First-principles data

LAK predicts that a neutral C interstitial in SrPtGa (space group P-6m2) (24-atom cell) has a DOS near E_F (about ±0.4 eV) of 0.582 states/eV per atom.
PBEsol+U predicts that a rhenium-for-zinc substitution (ReZn) in zinc-blende ZnS (space group F-43m, No. 216) (25% Re doping) (remark: doubtful: the moment doesn't fit the electron count, so bands are partly filled on this k-mesh) has a calculated energy gap between occupied and unoccupied states of 0.000 eV.
DD-RSH-CAM gives a neutral missing oxygen atom (VO) (next to 1 Hf and 2 Zn) in monoclinic zinc hafnium tin oxide (Zn4HfSnO8) (space group P2/m, No. 10) (calculated in a cell of 28 atoms) a calculated maximum bandgap in the neighbourhood of the Fermi energy of 2.680 eV and a calculated energy gap between occupied and unoccupied states of 2.680 eV.
SevenNet-0 (machine-learned potential) gives trigonal hafnium zirconium oxide (HfZrO) (space group P3m1, No. 156) a polycrystalline shear modulus in the Voigt-Reuss-Hill approximation of 54.00 GPa, a Hill Young's modulus E_H of 151.1 GPa, a C11 of 376.2 GPa, a C12 of 244.5 GPa, a C13 of 159.4 GPa and a C33 of 380.8 GPa.
DFT-r2SCAN gives a nitrogen-for-oxygen substitution (NO) (next to 2 Zr) in trigonal barium zirconium tantalum oxide (Ba3Zr2TaO9) (space group P-3m1, No. 164) (substituted fraction x = 1/18) an energy of substitution of 2.82 eV.
r²SCAN+SOC predicts that a two-dimensional crystal of orthorhombic vanadium selenide (VSe5) (space group Cmcm, No. 63) (layer count 1) has a magnetization M of 0.17 μB per atom.
DFT-PBEsol predicts that a neutral La-on-Pd antisite in La2Pd6BSn (space group C2/m) (30-atom cell) has a DOS near E_F (about ±0.4 eV) of 0.433 states/eV per atom.
DFT-PBEsol gives YMnSiN (space group P4/nmm) a C13 of 114.0 GPa, a C33 of 342.6 GPa, a C44 of 86.70 GPa, a highest spin magnetic moment among all atomic sites of 1.363 μ_B, a polycrystalline Poisson's ratio ν (Hill average) of 0.311 and a polycrystalline longitudinal sound velocity of 6.735 km s⁻¹.
r²SCAN+D3(BJ) gives a neutral native yttrium interstitial (Y_i) in monoclinic Mg3Y2Si3N8 (space group Pm, No. 6) (calculated in a cell of 32 atoms) a net magnetic moment of the simulation cell (spin only) of 1 μ_B and a highest spin magnetic moment among all atomic sites of 0.096 μ_B.
DFT-HSE06 gives O substituting for N (next to 6 Ti) in ScTiSnN (space group P-3m1) (1 in 8) an energy of substitution of -0.87 eV.
DFT-r2SCAN gives tetragonal Th2NBiO (space group I-4m2, No. 119) a K_0 of 100 GPa.
DFT-PBEsol gives Fe substituting for Al in Y3AlO (space group R-3m) (1 in 7) a DOS near E_F (about ±0.4 eV) of 0.557 states/eV per atom, a near-E_F spin polarization of -9.44 % and a highest spin magnetic moment among all atomic sites of 2.647 μ_B.
DFT-r2SCAN predicts that the (10-10) face of hexagonal titanium copper telluride (Ti6CuTe2) (space group P-62m, No. 189) (18.3 Å thick) has a calculated bandgap energy of 0.00 eV.
MEAM (force field) gives tetragonal MnFe3CoNi intermetallic (space group P4mm, No. 99) a min. optical phonon freq. at Γ (imag. as negative) of 81.80 1/cm.
DFT-r2SCAN gives a (110) film of Ti3WIr2 (about 9 Å thick ({110} on the underlying cubic axes), with Rh for the outermost Ir) a work function Φ of 4.48 eV.
DFT-HSE06 predicts that the (11-20) face of rhombohedral magnesium lead sulfide (MgPb3S4) (space group R-3m, No. 166) (8.1 Å thick) has a surface formation energy of 0.21 J m-2.